First-principles data

Task: estimate the r2SCAN result for FN3Y4 (space group Cmmm).
Answer: unscreened plasma energy of free electrons 4.51 eV, least unscreened plasma energy over polarisations 3.96 eV, lowest plasmon 2.38 eV, width of clear window above plasmon 0.25 eV, plasmonic quality −ε1/ε2 at 633 nm 1.1 and sunlight absorbed by an opaque piece 46 %

Q: What does r2SCAN+rVV10 give for Ba6PSe4 (space group Cmcm)?
A: The energy of formation is -2.0 eV/atom.